We ran r2SCAN on KNaTa$_{2}$O$_{6}$ [Fm$\bar{3}$m] and found that its computed least direct gap is 2.71 eV. We ran PBE0 on LaZrTaO$_{6}$ [P312] and found that its computed band gap is 6.7 eV. We ran r2SCAN+U on Nb$_{2}$V$_{4}$O$_{9}$ [Pbcn] and found that its density is 5.31 g/cm³ and its energy above competing phases is 6 meV/atom. We ran first-order quasi-harmonic phonons in HSE06 (with r2SCAN's k-mesh correction) on BaY4Si5O17 [P21/m] and found that its volume at 300 K with vibrations by HSE06 is 13.49 Å³ per atom and its share of the positive part of the expansion at 300 K that modes with a negative Grüneisen parameter cancel, by HSE06 is 22 %. When TiMo$_{3}$N$_{4}$ [P6$_{3}$mc] is calculated with r2SCAN, the energy of formation is -0.8 eV/atom. When Al$_{4}$Si$_{4}$C$_{7}$ [R$\bar{3}$m] (temperature: 300) is calculated with r2SCAN, the lattice thermal conductivity along c at 300 K by the Boltzmann equation in r2SCAN is 43.46 W/(m K). When Cu$_{2}$MgNb$_{2}$O$_{8}$ [C2/m] is calculated with r2SCAN+U, the volume is 12 Å³/atom. We ran Boltzmann equation in r2SCAN+rVV10 on Zn$_{2}$AuInTe$_{4}$ [Pc] (temperature: 300) and found that its mean lattice thermal conductivity at 300 K by the Boltzmann equation in r2SCAN is 0.84 W/(m K), its lattice thermal conductivity in its worst direction at 300 K by the Boltzmann equation in r2SCAN is 0.74 W/(m K), its ratio of the best direction's lattice thermal conductivity to the worst's at 300 K by the Boltzmann equation in r2SCAN is 1.30, its mean width of the phonons, as a share of their frequency, at 300 K by the Boltzmann equation in r2SCAN is 4.74 % and its share of the lattice thermal conductivity that is tunnelling between modes at 300 K by the Boltzmann equation in r2SCAN is 14.04 %.